At the PET-OMat-S (machine-learned potential) level, rhombohedral La2Pd3Ge in R-3m shows a lowest optical phonon at the zone centre (negative if imaginary) of 64.27 cm⁻¹.
At the optB86b-vdW level, hexagonal SnGe in P-6m2 (uniaxial [0001] strain of -1.5%) shows a density of states within about 0.2 eV of the Fermi level of 0.048 states/eV per atom.